DFT results

1. (001)-oriented silicon (2×1 surface, bare apart from the active site), band of the C-H stretch of CH bonded to three Si (one mode per cell) at the reacting site before the step Cl* + H* → HCl(g) (at neighbouring atoms of two dimers in one row (Si-Cl and C-H)), in-plane cell area of 2.4 nm²: PBEsol harmonic frequency ω 2945 cm⁻¹
2. HfO2 in Pca21, C on O's site next to interstitial H, charge +1, at a 3-fold site of O, C1 symmetry, local vibrational mode: the 2nd highest of 4, a bend or wag of H across its bond to C: RPBE at r2SCAN's lattice harmonic frequency ω 1202 cm⁻¹
3. α-cristobalite SiO2(101) with 2.4 OSiMe3 and 2.4 OH per nm², band of the umbrella of CH3 bonded to Si (the lower in wavenumber of 2 such; one mode per cell) at the reacting site after the step O-H* + HfCl4 → O-HfCl3* + HCl, 1.6 nm² cell: r2SCAN+rVV10 (remark: such values missed their lab check in r2SCAN+rVV10; one of several forms of this termination; the product may have lower forms) harmonic frequency ω 1221 cm⁻¹, harmonic frequency of the deuterated isotopologue (D replacing H) 968 cm⁻¹
4. amorphous InGaZnO4 with 6.9 OH/nm², gain peak (mostly the O-H stretch of weakly hydrogen-bonded OH bonded to Ga and In) in the infrared difference spectrum (after less before, reacting groups only, field normal to the surface, 20 cm-1 line width) of the step O-SiH2(NEt2)* + H2O → O-SiH2(OH)* + HNEt2 (earlier: SiH2(NEt2)2 binds at O-H and loses NEt2 as HNEt2), in-plane cell area of 1.2 nm²: r2SCAN+rVV10 (remark: such values missed their lab check in r2SCAN+rVV10; one small patch, and a learned potential made the glass; the product may have lower forms) harmonic frequency ω 3697 cm⁻¹
5. Ru(0001) surface with a (2×2) overlayer of O in hcp hollows at 0.25 ML coverage, band of the umbrella of CH3 bonded to Al (one mode per cell) at the reacting site after the step AlMe3 → AlMe2* + Me*, in-plane cell area of 1.0 nm²: PBEsol (remark: such values missed their lab check in r2SCAN+rVV10; the product may have lower forms) harmonic frequency ω 1140 cm⁻¹
6. bare Mo(110), band of the bend of CH bonded to two C and Ru (mixed with the C-C stretch of CH bonded to two C and Ru; the 3rd highest in wavenumber of 6 such; 2 modes per cell) at the reacting site after the step RuCp2 → Ru(C5H5)* + C5H5*, 1.1 nm² cell: rev-vdW-DF2 (remark: such values missed their lab check in r2SCAN+rVV10; the product may have lower forms) intensity-weighted harmonic frequency ΣI_iω_i/ΣI_i 1043 cm⁻¹
7. NH2/NH-terminated β-Si3N4(0001) (6.0 NH2 nm⁻², 6.0 NH nm⁻²), band of the rock of NH2 bonded to Si (mixed with the Si-N stretch of NH2 bonded to Si; motion of the slab's own bonds; the lower in wavenumber of 2 such; one mode per cell) at the reacting site after the step N-H* + HfBr4 → N-HfBr3* + HBr, in-plane cell area of 1.5 nm²: PBEsol (remark: such values missed their lab check in r2SCAN+rVV10; the product may have lower forms; less sure, as it couples to atoms that were held) harmonic frequency ω 801 cm⁻¹
8. otherwise H-covered Ge(001)-2×1, band of the antisymmetric stretch of H bonded to B and Ge (mixed with the symmetric stretch of H bonded to B and Ge; one mode per cell) at the reacting site after the step B2H6(g) → BH3* + BH3(g) (at the two atoms of one dimer (bare Ge and bare Ge)), 2.6 nm² cell: r2SCAN+rVV10 (remark: the product may have lower forms) harmonic frequency ω 1377 cm⁻¹, harmonic frequency of the deuterated isotopologue (D replacing H) 979 cm⁻¹
9. 4H-SiC, O interstitial paired with P replacing Si, 4H polytype, charge -1, Cs symmetry, local vibrational mode: the 5th highest of 5, mostly of atoms other than the defect's O and P, in a phonon gap: r2SCAN (remark: its lab check passed, but had no case like this) harmonic frequency ω 652 cm⁻¹